First-principles data

At the GGA-PBEsol level, perovskite-phase BaTiO3 with Y occupying 1 of the Ti sites and F occupying 1 of the O sites in 8 formula units (zero-stress geometry in P1, lowest-energy atomic arrangement found, axes chosen so that a_pc ≤ b_pc ≤ c_pc) (remark: not checked against measurements; includes local shifts around the defects) shows a mean polar off-centring of titanium along the b axis of 0.067 Å and a mean polar off-centring of titanium along the c axis of 0.146 Å.